KNiInF₆ (No. 163) was studied in r²SCAN+U, where its nearest neighbours (Ni–F) equals 2.02 Å, its nearest neighbours (In–F) equals 2.09 Å and its nearest neighbours (K–F) equals 2.66 Å.